Simulation summary

atomic Cl adsorbed on Si-terminated tetragonal MoSi₂(112) precovered with 2.4 (CH₃)₃CN per nm² (slab cell with a surface area of 1.65 nm²) was studied in rev-vdW-DF2, where its shortest Cl–Si bond length between adsorbate and surface equals 2.19 Å.